[r2SCAN+rVV10] a-Si52C23H18B7 (1.902 g/cc) (remark: a learned potential made the glass): Young's modulus = 85.1 GPa, mean bond length = 2.082 Å, formation energy = 0.275 eV/atom, pressure = -3.8 GPa
[r2SCAN+rVV10] a-Si58B42 (1.981 g/cc) (remark: a learned potential made the glass): Young's modulus = 107 GPa, mean coordination = 4.58, mean bond length = 2.107 Å, formation energy = 0.377 eV/atom, pressure = -5.2 GPa
[r2SCAN+rVV10] a-C49Si40N11 (2.345 g/cc) (remark: a learned potential made the glass): Young's modulus = 180 GPa, mean bond length = 1.824 Å, formation energy = 0.232 eV/atom, pressure = -5.7 GPa
[r2SCAN+rVV10] a-Si87C13 (2.356 g/cc) (remark: a learned potential made the glass): Young's modulus = 126 GPa, mean bond length = 2.263 Å, formation energy = 0.286 eV/atom, pressure = -2.5 GPa
[r2SCAN+rVV10] a-Si64C20H8N8 (2.433 g/cc) (remark: a learned potential made the glass): Young's modulus = 147 GPa, mean coordination = 3.90, mean bond length = 2.088 Å, formation energy = 0.0648 eV/atom, pressure = -3.0 GPa
[r2SCAN+rVV10] a-Ge12Te88 (at.%) (remark: a learned potential made the glass): Young's modulus = 19.3 GPa, formation energy = 0.101 eV/atom
[r2SCAN+rVV10] a-Si59N36H5 (2.569 g/cc) (remark: a learned potential made the glass): Young's modulus = 160 GPa, mean coordination = 3.65, mean bond length = 1.988 Å, formation energy = -0.510 eV/atom, pressure = -2.2 GPa
[r2SCAN+rVV10] amorphous B78C15N7 at 2.372 g/cm³ (remark: a learned potential made the glass): Young's modulus = 335 GPa, mean coordination = 4.96, mean bond length = 1.725 Å, formation energy = 0.0961 eV/atom, pressure = -5.2 GPa
[r2SCAN+rVV10] a-Si65N30O5 (at.%, 2.504 g/cc) (remark: a learned potential made the glass): Young's modulus = 148 GPa, mean coordination = 3.56, mean bond length = 2.019 Å, formation energy = -0.602 eV/atom, pressure = -2.1 GPa